DFT results

Formula & Symmetry & System & Method & Remark & Result & experimental value \\
\hline
FeInHf$_{2}$O$_{6}$ & Pca2$_{1}$, orthorhombic & - & r2SCAN+U & - & average volume per atom 13 Å3/atom & - \\
ScPt$_{4}$Al & Pmn2$_{1}$, orthorhombic & - & r2SCAN & - & net magnetic moment μ 0.0 μ_B/atom & - \\
CuNOF$_{4}$(010) surface & Cc, monoclinic & - & r2SCAN+U & perhaps lowered by a distortion & E$_{surf}$ 0.5 J m⁻² & - \\
D019 Mn3Ga & P63/mmc & - & PBEsol+DMFT at 600 K with a fixed double counting, paramagnetic & - & paramagnetic DMFT band gap 0.0 eV; largest single-axis instantaneous local moment from dynamical mean-field theory 3.51 Bohr magnetons; maximum persistent local moment μ$_{loc}$ (one Cartesian component, paramagnetic DMFT) 3.30 Bohr magnetons & Mn3Ga (tetragonal DO22, I4/mmm): band gap 0 eV (a metal, no gap) \\
Fe$_{6}$NiRh$_{4}$Ga & P4/mmm, tetragonal & - & PBEsol+DMFT at 600 K with a fixed double counting & - & smaller of the magnetic-ion shares of the valence and conduction band edge states in DMFT, taken as 0 when no gap exists or a wide band sets it 0.00 %; site-averaged persistent magnetic moment μ_Fe in DMFT 2.55 Bohr magnetons & - \\
NaMgAlIrO$_{6}$ & P312, trigonal & - & HSE06 & - & calculated lowest direct bandgap 2.02 eV & - \\
Na$_{6}$WO$_{6}$(3$\bar{2}$$\bar{1}$2) surface & R$\bar{3}$, rhombohedral & - & r2SCAN & - & E$_{surf}$ 0.6 J m⁻² & - \\
DyPtAu(010) surface & Cmcm, orthorhombic & - & r2SCAN & - & E$_{surf}$ 1.1 J m⁻² & - \\
Ag$_{2}$NbO$_{3}$ & P4/mmm, tetragonal & - & r2SCAN & - & average volume per atom 16 Å3/atom & - \\
PtMoO$_{5}$ & P$\bar{1}$, triclinic & - & r2SCAN+rVV10 & - & calculated lowest direct bandgap 1.33 eV & - \\
IrZn$_{2}$Sb & Pmn2$_{1}$, orthorhombic & - & r2SCAN+rVV10 & - & D$_{calc}$ 10.67 g/cm3; energy relative to competing phases 54 meV/atom; atomisation energy per atom 3.70 eV/atom; density of states at the Fermi energy 0.22 per eV per atom & - \\
W$_{3}$Co$_{2}$Al & P4/mmm, tetragonal & - & r2SCAN & - & D$_{calc}$ 13.81 g/cm3; energy relative to competing phases 100 meV/atom; atomisation energy per atom 6.24 eV/atom; density of states at the Fermi energy 0.44 per eV per atom & - \\
CaHgGe & Pnma, orthorhombic & start: HSE06 & G₀W₀@HSE06 with spin-orbit coupling & - & G₀W₀ margin of the topological class 0.16 eV; E$_{inv}$ (G0W0, negative for inverted bands) -0.16 eV; lasting inversion energy from one-shot GW -0.16 eV & - \\
Sc$_{2}$NbO$_{5}$ & P$\bar{1}$, triclinic & - & r2SCAN & - & average volume per atom 11 Å3/atom & - \\
CrMoO$_{3}$ & R$\bar{3}$, rhombohedral & - & r2SCAN+U & - & G 90 GPa; elastic modulus 236 GPa & - \\
Na$_{2}$Hg$_{2}$Te$_{3}$ & R$\bar{3}$m, rhombohedral & start: HSE06 & G₀W₀@HSE06 with spin-orbit coupling & - & G₀W₀ margin of the topological class 0.02 eV; E$_{inv}$ (G0W0, negative for inverted bands) -0.02 eV; lasting inversion energy from one-shot GW -0.02 eV & - \\
MnCr2O4 & Fd-3m & - & r2SCAN+U & - & formation energy -2.3 eV/atom & - \\
MnCoIr2 & P63/mmc & - & r2SCAN & - & formation energy -0.1 eV/atom & - \\
Zr2Te3F2 & P-1 & no spin & r2SCAN+rVV10 & - & calculated E$_{gap}$ 0.0 eV & - \\
sodium metaniobate (NaNbO$_{3}$) & Pbcm, orthorhombic & - & r2SCAN & - & D$_{calc}$ 3.85 g/cm3; energy relative to competing phases 136 meV/atom; atomisation energy per atom 5.81 eV/atom & NaNbO3 (lueshite, Pbcm): density 4.44 g/cm³ \\
AgPO$_{2}$F$_{2}$ & Pnma, orthorhombic & spin polarization neglected & r2SCAN+rVV10 & - & formation energy -2.0 eV/atom & - \\
Ti$_{2}$Co$_{12}$P$_{7}$ & P$\bar{6}$, hexagonal & - & r2SCAN & - & G 112 GPa; elastic modulus 290 GPa & - \\
Hf$_{2}$W$_{2}$MoTc$_{2}$Zn & P4/mmm, tetragonal & - & r2SCAN & - & G 110 GPa; elastic modulus 282 GPa & - \\
Ru$_{3}$AlSb$_{4}$ & Pm, monoclinic & - & r2SCAN+rVV10 & - & average volume per atom 19 Å3/atom & - \\